First-principles data

| crystal | space group | method | result |
|---|---|---|---|
| AuSc₆P₂Se₃ | C2/m, monoclinic | DFT-r2SCAN | average Bader volume of Sc 11.1 Å³; average Bader volume of Au 31.5 Å³; average Bader volume of P 27.8 Å³; average Bader volume of Se 29.3 Å³ |
| GaMnCrV | F-43m, cubic | DFT-r2SCAN | average Bader volume of V 11.3 Å³; average Bader volume of Cr 12.4 Å³; average Bader volume of Mn 13.5 Å³; average Bader volume of Ga 14.8 Å³ |
| AlCu₂Ac₃O₉ | P-3m1, trigonal | DFT-r2SCAN | average Bader volume of Cu 7.2 Å³; average Bader volume of Al 3.1 Å³; average Bader volume of Ac 19.2 Å³; average Bader volume of O 11.4 Å³ |
| Pu₂LaCs₃Te₆ | C2/m, monoclinic | r2SCAN+rVV10 | average Bader volume of Cs 40.9 Å³; average Bader volume of La 24.0 Å³; average Bader volume of Pu 23.9 Å³; average Bader volume of Te 50.5 Å³ |
| ScCe₂K₃Se₆ | C2/m, monoclinic | r2SCAN+rVV10 | average Bader volume of K 21.5 Å³; average Bader volume of Ce 21.3 Å³; average Bader volume of Sc 11.3 Å³; average Bader volume of Se 38.9 Å³ |
| LiSrRhF6 | P312 | DFT-r2SCAN | average Bader volume of Li 3.0 Å³; average Bader volume of Sr 17.6 Å³; average Bader volume of Rh 11.9 Å³; average Bader volume of F 15.2 Å³ |
| Ni₂YLaSi₂ | P-3m1, trigonal | DFT-r2SCAN | average Bader volume of La 22.1 Å³; average Bader volume of Y 15.2 Å³; average Bader volume of Ni 18.2 Å³; average Bader volume of Si 21.1 Å³ |
| K₂PtI₆O₁₈ | R-3, rhombohedral | DFT-r2SCAN | average Bader volume of K 19.5 Å³; average Bader volume of Pt 12.4 Å³; average Bader volume of I 16.2 Å³; average Bader volume of O 14.8 Å³ |
| W₂O₅ | Cmmm, orthorhombic | r2SCAN+U | average Bader volume of W 10.1 Å³; average Bader volume of O 14.1 Å³ |
| Ir₃CoLa₂As₄ | P-4m2, tetragonal | DFT-r2SCAN | average Bader volume of La 20.4 Å³; average Bader volume of Co 13.8 Å³; average Bader volume of Ir 20.8 Å³; average Bader volume of As 17.1 Å³ |
| Rh₄Mg₃La | P4/mmm, tetragonal | DFT-r2SCAN | average Bader volume of La 18.4 Å³; average Bader volume of Mg 5.5 Å³; average Bader volume of Rh 24.6 Å³ |
| V₉Ti₄ | R-3m, rhombohedral | DFT-r2SCAN | average Bader volume of Ti 12.3 Å³; average Bader volume of V 16.0 Å³ |